crystal; space group; case; experiment; theory; calculated bandgap [eV]
TaAg2Cu3; P4mm; -; -; LDA; 0.0
Hf2ZrSSe5; Cm; -; -; GW (G₀W₀@HSE06); 1.5
Ir1 Pt1 Sc1 Zn1; No. 216; -; -; HSE06; 0.0
C1 Zr3; No. 71; same cell size and shape as Ti3C; -; HSE06; 0.0
Cl1 O2 Rb1; No. 63; under biaxial strain of +1% in the (001) plane, other dimensions fixed; -; N12-SX; 4.4
Al2 As3 Ga2 P1; No. 42; under biaxial strain of +1.5% in the (001) plane, other dimensions fixed; -; optB88-vdW; 1.0
L12 TaRh3; No. 221; +2.4% [001] uniaxial strain, lateral dimensions fixed; -; HSE06; 0.0
iron monoboride; No. 63; [100]–[001] shear strain: +6.75%; unstrained FeB (Pnma): band gap = 0 eV (a metal, no gap); HSE06; 0.0
xenotime-type gadolinium arsenate; -; [110]–[001] shear strain: +3.38%; -; PBEsol+U+SOC; 3.9
Cr1 Cu2 S4; No. 111; (001) in-plane biaxial strain of -2%; -; SCAN0; 2.0
Au2 Ca2 F2 Se1 Te1; No. 99; -; -; AM05; 0.2
BaZnAsF; P4/nmm; on the lattice of SrZnAsF; -; HSE06; 1.0